DFT-PBEsol gives Ba3Pt7Ga2 (C2/m, no. 12) (remark: doubtful: it relaxed to a cell whose proportions differ from the given one's by over 8%) a calculated band-gap energy of 0.00 eV. hybrid DFT (HSE06) predicts that YAuSi(10-10) (P-62m, no. 189) (thickness t = 18.0 Å) has a calculated band-gap energy of 0.00 eV.